crystal, symmetry, theory, atomization energy per atom with SOC [eV atom⁻¹]
HfO3Zn, "R-3c, rhombohedral", DFT (r2SCAN), 6.06
N2WZn, "P6_3/mmc, hexagonal", DFT (r2SCAN), 5.06
Ca2Cu2HfS5, "C2/m, monoclinic", DFT (r2SCAN), 4.85